Calculated properties

GaTa4Se8 (F-43m) by GGA-PBE (remark: doubtful) → electronic DOS in a window of about ±0.4 eV centered on the Fermi energy 0.406 states/eV per atom
Bi2TeSe2 (C2/m), sheet, 1-layer by PBE+D4 → cleavage energy E_cl 0.4 J m-2
InGaAlN3 (Cm) by GGA-PBE → harmonic average of the effective mass of holes over crystal directions 0.473 m0
ordered Ge1.5Si1.5N4 (R3), neutral vacancy on the N sublattice (next to 3 Si), 28-atom cell, chemical potentials of the pure elements by LDA (remark: doubtful: it includes the strain energy of another functional's geometry) → energy of formation 6.1 eV
Nb3Ta3CN5 (Pm) by r²SCAN → formation energy from the elements -1.2 eV atom⁻¹
HfGeO4 (Cmmm), (100) surface, slab thickness = 16.5 Å by PW91 → electron affinity χ 7.0 eV
hcp Cd by GGA-PBE → lattice parameter a 3.020 angstrom, c 5.684 angstrom, mass density 8.316 g/cc, average nearest-neighbor distance 3.020 angstrom, shortest interatomic distance 3.020 angstrom; vs experiment: a = 2.98, c = 5.63 Å (hcp, 298 K), density 8642 kg/m³ (hcp, 299 K)
MnPS3 (C2/m), Cd substituting for Mn, 1 in 6 by rev-vdW-DF2 → calculated largest spacing between adjacent energy levels near the Fermi level 0.939 eV, calculated energy separation between the highest filled and lowest empty states 0.939 eV; vs experiment: undoped MnPS3 (monoclinic, C2/m): band gap 3.0 eV